Calculated properties

compound; space group; method; result
SrYAgTe3; Pnma; r2SCAN+rVV10; "highest phonon frequency 195 cm-1; highest longitudinal phonon frequency at gamma 195 cm-1; mean phonon frequency 101 cm-1; Debye temperature of the mean phonon frequency 194 K; widest phonon gap 0 cm-1; zero point energy 18.8 meV/atom"
Ca2Ti3O8; C2/m; r2SCAN meta-GGA; "highest phonon frequency 756 cm-1; highest longitudinal phonon frequency at gamma 756 cm-1; mean phonon frequency 371 cm-1; Debye temperature of the mean phonon frequency 713 K; widest phonon gap 0 cm-1; zero point energy 69.1 meV/atom"
CaPdP2O7; Imma, No. 74; r2SCAN meta-GGA; "highest phonon frequency 1277 cm-1; highest longitudinal phonon frequency at gamma 1277 cm-1; mean phonon frequency 485 cm-1; Debye temperature of the mean phonon frequency 931 K; widest phonon gap 130 cm-1; zero point energy 90.3 meV/atom"
ZrNi4P2; P4_2/mnm, No. 136; r2SCAN meta-GGA; "highest phonon frequency 411 cm-1; mean phonon frequency 231 cm-1; Debye temperature of the mean phonon frequency 443 K; widest phonon gap 36 cm-1; zero point energy 42.9 meV/atom; isochoric specific heat at 298 K 0.401 J/(g K)"
LiPr2(CN2)2F3; C2/c, No. 15; r2SCAN meta-GGA; "highest phonon frequency 2197 cm-1; highest longitudinal phonon frequency at gamma 2197 cm-1; mean phonon frequency 452 cm-1; Debye temperature of the mean phonon frequency 866 K; widest phonon gap 728 cm-1; zero point energy 84.0 meV/atom"
CoFeO(PO4); Pnma, No. 62; r2SCAN+U; "highest phonon frequency 1175 cm-1; highest longitudinal phonon frequency at gamma 1175 cm-1; mean phonon frequency 448 cm-1; Debye temperature of the mean phonon frequency 860 K; widest phonon gap 304 cm-1; zero point energy 83.4 meV/atom"
Sr3As2; Pnma, No. 62; r2SCAN+rVV10; "highest phonon frequency 202 cm-1; highest longitudinal phonon frequency at gamma 202 cm-1; mean phonon frequency 115 cm-1; Debye temperature of the mean phonon frequency 220 K; widest phonon gap 0 cm-1; zero point energy 21.3 meV/atom"
MgZnTe2; P3m1, No. 156; r2SCAN+rVV10; "highest phonon frequency 295 cm-1; highest longitudinal phonon frequency at gamma 295 cm-1; mean phonon frequency 144 cm-1; Debye temperature of the mean phonon frequency 276 K; widest phonon gap 61 cm-1; zero point energy 26.7 meV/atom"